| Formula | Space group | System | Functional | Remark | Result |
|---|---|---|---|---|---|
| Ba₃ZrTi₂O₉ | Pmm2 | under 6 GPa | rigid-ion Morse (force field) | doubtful | cell volume per atom 13.1 Å^3/atom |
| ZnCd4S4Se | P1 | - | sX-LDA | - | calculated bandgap 1.75 eV |
| Be₃ZnTe₃S | R3m | - | HSE12 | - | calculated bandgap 2.84 eV |
| Co₃FeSe₄S₄ | C2/m | - | PET-OMat-S (machine-learned potential) | doubtful: it includes the strain energy of another functional's geometry | formation energy from the elements -0.29 eV atom⁻¹ |
| MoCoGaC | P6₃mc | - | PET-OMat-S (machine-learned potential) | - | Hill-averaged shear modulus GH 84.58 GPa; VRH Young's modulus 219.6 GPa; total energy with respect to the P3̄m1 structure -3.06 meV atom⁻¹; Poisson's ratio νH in the Hill approximation 0.298; longitudinal sound velocity vl (polycrystalline) 6.008 km/s; transverse sound velocity vt of the polycrystalline aggregate 3.222 km/s |
| C8H6S2 | P21/c | - | rVV10 | without LO-TO splitting | ω_max(Γ) 3164 cm^-1 |
| ZnBiP | P3m1 | - | r²SCAN | - | calculated bandgap 0.00 eV |
| Cu₄SnGeTe₆ | Cm | - | LDA | - | electronic DOS in a window of about ±0.4 eV centered on the Fermi energy 0.232 states/eV per atom |
| HAlSeO₅ | C2/c | - | HSE06 | - | formation energy from the elements -1.52 eV atom⁻¹ |
| Pb₄Mg₂Se₅Te | P3̄m1 | - | HSE06 | without LO-TO splitting | ω_max(Γ) 265 cm^-1 |
| Mg₂V₃O₈ | C2/m | +3% (001) biaxial strain, out-of-plane dimension fixed | PBEsol | - | electronic DOS in a window of about ±0.4 eV centered on the Fermi energy 0.315 states/eV per atom; spin polarisation near the Fermi level 48.64 %; largest on-site spin moment 0.886 Bohr magnetons; energy relative to the unstrained structure 15.51 meV atom⁻¹; average in-plane stress (tensile positive) 8.339 GPa |
| C₂H₄N₄ | P2₁/c | under 1 GPa | HSEsol | - | calculated direct band gap 6.155 eV; harmonic mean of the directional hole effective masses 5.111 mₑ |